crystal  space group  system  theory  remark  result
AgBi(SO4)2  R-3  mobile holes (h⁺)  HSE06 + SOC  -  Seebeck coefficient at 300 K (doping 1e+18 per cm³) 736 μV/K; Seebeck coefficient at 300 K (doping 1e+19 per cm³) 538 μV/K; Seebeck coefficient at 300 K (doping 1e+20 per cm³) 341 μV/K; Seebeck coefficient at 300 K (doping 1e+21 per cm³) 158 μV/K
AgCu2SbSe4  I-42m  holes  HSE06 + SOC  -  Seebeck coefficient at 300 K (doping 1e+18 per cm³) 467 μV/K; Seebeck coefficient at 300 K (doping 1e+19 per cm³) 278 μV/K; Seebeck coefficient at 300 K (doping 1e+20 per cm³) 122 μV/K; Seebeck coefficient at 300 K (doping 1e+21 per cm³) 51 μV/K
Zn3Sb4O6F6  I-43m  mobile holes (h⁺)  HSE06 + SOC  -  Seebeck coefficient at 300 K (doping 1e+18 per cm³) 738 μV/K; Seebeck coefficient at 300 K (doping 1e+19 per cm³) 540 μV/K; Seebeck coefficient at 300 K (doping 1e+20 per cm³) 343 μV/K; Seebeck coefficient at 300 K (doping 1e+21 per cm³) 156 μV/K
Zr3AlC2 MAX phase  P63/mmc  conduction-band electrons  r2SCAN + SOC  The undoped crystal's own electrons and holes change the coefficient by 10 μV/K or more up to 10²¹ per cm³ at 300 K, up to 10²¹ at 600 K and up to 10²¹ at 900 K, and the second set's often at heavier doping and lower temperature too. Those values, of which some even have their sign reversed, hang on the overlap, and on giving electrons and holes the same relaxation time. r2SCAN can close a real gap. HSE06 gives these bands no gap  Seebeck coefficient at 300 K (doping 1e+21 per cm³) 7 μV/K
cubic potassium hexabromoplatinate(IV)  Fm-3m  mobile holes (h⁺)  HSE06 + SOC  -  Seebeck coefficient at 300 K (doping 1e+21 per cm³) 93 μV/K
Li4Ba3Sn8  C2/m  electrons  r2SCAN + SOC  The undoped crystal's own electrons and holes change the coefficient by 10 μV/K or more up to 10²⁰ per cm³ at 300 K, up to 10²¹ at 600 K and up to 10²¹ at 900 K, and the second set's often at heavier doping and lower temperature too. Those values hang on the overlap, and on giving electrons and holes the same relaxation time. r2SCAN can close a real gap. HSE06 gives these bands no gap  Seebeck coefficient at 300 K (doping 1e+21 per cm³) -8 μV/K
6H-zinc sulfide  -  conduction-band electrons  HSE06 + SOC  -  Seebeck coefficient at 300 K (doping 1e+19 per cm³) -118 μV/K
Ag4TeO5  I4/m  mobile holes (h⁺)  HSE06 + SOC  -  Seebeck coefficient at 300 K (doping 1e+18 per cm³) 744 μV/K; Seebeck coefficient at 300 K (doping 1e+19 per cm³) 547 μV/K; Seebeck coefficient at 300 K (doping 1e+20 per cm³) 355 μV/K; Seebeck coefficient at 300 K (doping 1e+21 per cm³) 183 μV/K